{"compound": "Ti2ZnO", "space_group": "P6_3/mmc, No. 194", "method": "PBE", "ΔHf [eV/atom]": -1.32}
{"compound": "Ca3YSb3", "space_group": "Cc", "method": "r2SCAN+rVV10", "volume [Å³ per atom]": 29.4}
{"compound": "Li4YAl8", "space_group": "I4/mmm, No. 139", "method": "PBE", "volume [Å³ per atom]": 17.9}
{"compound": "Li2BaCaN2", "space_group": "Pmn21", "method": "r2SCAN", "D_calc [g/cm³]": 3.73, "decomposition energy (negative if stable) [meV/atom]": 21, "crystal binding energy relative to isolated atoms [eV/atom]": 3.45}
{"compound": "CsLa2CuSe4", "space_group": "Cmcm, No. 63", "method": "r2SCAN", "magnetic moment per atom [μ_B/atom]": 0.00}
{"compound": "EuAuGe", "space_group": "P-6m2", "method": "r2SCAN", "G-modulus [GPa]": 34, "modulus of elasticity in tension [GPa]": 86}
{"compound": "In2SnTeBr2", "space_group": "Cmmm, No. 65", "method": "r2SCAN+rVV10", "D_calc [g/cm³]": 5.58, "decomposition energy (negative if stable) [meV/atom]": 52, "crystal binding energy relative to isolated atoms [eV/atom]": 2.93}
{"compound": "SiNH", "space_group": "Pca2_1, No. 29", "method": "r2SCAN", "volume [Å³ per atom]": 11.8}
{"compound": "BaCoAl4Si2", "space_group": "P4/mmm, No. 123", "method": "r2SCAN", "magnetic moment per atom [μ_B/atom]": 0.00}
{"compound": "CuFe(CN)2", "space_group": "R3m, No. 160", "method": "r2SCAN", "D_calc [g/cm³]": 3.60, "decomposition energy (negative if stable) [meV/atom]": 513, "crystal binding energy relative to isolated atoms [eV/atom]": 5.10, "DOS(EF) [per eV per atom]": 0.23}
{"compound": "CsAu3S2", "space_group": "P-3m1, No. 164", "method": "DD-r2SCANH with spin-orbit coupling", "bandgap difference (lowest direct − fundamental, DD-r2SCANH) [eV]": 0.00}
{"compound": "AgTa2F12", "space_group": "P-1, No. 2", "method": "PBE", "ΔHf [eV/atom]": -2.83}